Simulation summary

| compound | symmetry | functional | theoretical energy band gap [eV] |
|---|---|---|---|
| Mg2Ge2As3P | C2 | DFT-HSE06 | 1.8 |
| RbF·H2O | Pnma | DFT-HSE06 | 7.3 |
| 2H-copper(I) aluminate | P63/mmc | r2SCANh | 3.2 |
| CdAg2SiTe2Se2 | C2 | DFT-HSE06 | 1.3 |
| Rb3PdO2 | P41212 | DFT-r2SCAN | 0.2 |
| UMg2SrN4 | I4/mmm | DFT-r2SCAN | 1.2 |
| Rb2P3 | Fmmm | TASK | 1.6 |
| Li5AsS4Br2 | Amm2 | DFT-HSE06 | 3.2 |